First-principles data

Task: estimate the r²SCAN+rVV10 result for HgCd3Se4 (P-43m, No. 215).
Answer: density 6.20 g/cm3, energy relative to competing phases 9 meV per atom and cohesive energy (E_coh) 2.53 eV per atom

Measurements on VO2 (C2/m) find a density of 4.05 g/cm³ (VO2(B)).
Task: estimate the r²SCAN+U result for vanadium dioxide(B) (C2/m, No. 12).
Answer: density 4.03 g/cm3 and DOS at E_F 0.25 per eV per atom

In the lab, V2O3 (R-3c) shows a density of 4.87 g/cm³ (293 K).
Q: What does r²SCAN+U give for vanadium sesquioxide (Ibca, No. 73)?
A: The density is 4.78 g/cm3 and the energy relative to competing phases is -46 meV per atom.

In experiments on BaTi5O11 (P21/c), the density is 4.58 g/cm³ (monoclinic, X-ray density, X-ray diffraction).
Q: What does r²SCAN+U give for BaTi5O11 (P21/c)?
A: The density is 4.53 g/cm3 and the energy relative to competing phases is 1 meV per atom.

Q: What does DFT (r2SCAN) give for Ti2Fe3Pt3 (Pmmm, No. 47)?
A: The density is 12.62 g/cm3, the energy relative to competing phases is 46 meV per atom, the cohesive energy (E_coh) is 5.64 eV per atom and the DOS at E_F is 0.44 per eV per atom.

Task: estimate the DFT (r2SCAN) result for KLiS (P4/nmm, No. 129).
Answer: density 2.01 g/cm3, energy relative to competing phases -41 meV per atom and cohesive energy (E_coh) 3.22 eV per atom

Q: What does DFT (r2SCAN) give for Pb2HfTiO6 (I4mm)?
A: The density is 9.15 g/cm3, the energy relative to competing phases is 26 meV per atom and the cohesive energy (E_coh) is 6.01 eV per atom.

Experimentally, AgInS2 (I-42d) has a density of 5 g/cm³ (chalcopyrite, low-temperature form).
Task: estimate the r²SCAN+rVV10 result for chalcopyrite AgInS2 (I-42d).
Answer: density 4.91 g/cm3, energy relative to competing phases -10 meV per atom and cohesive energy (E_coh) 3.55 eV per atom

Q: What does DFT (r2SCAN) give for Li3Ba3Cu4N4 (Immm, No. 71)?
A: The density is 4.66 g/cm3, the energy relative to competing phases is 66 meV per atom and the cohesive energy (E_coh) is 3.63 eV per atom.

Task: estimate the DFT (r2SCAN) result for ZnBe3Se4 (I-42m).
Answer: density 4.59 g/cm3, energy relative to competing phases 15 meV per atom and cohesive energy (E_coh) 3.77 eV per atom

Q: What does r²SCAN+rVV10 give for AgGeF6 (P-1, No. 2)?
A: The density is 4.92 g/cm3, the energy relative to competing phases is -63 meV per atom and the cohesive energy (E_coh) is 3.75 eV per atom.

Q: What does DFT (r2SCAN) give for Zr2ZnC (P6_3/mmc, No. 194)?
A: The density is 6.31 g/cm3, the energy relative to competing phases is 117 meV per atom, the cohesive energy (E_coh) is 5.69 eV per atom and the DOS at E_F is 0.70 per eV per atom.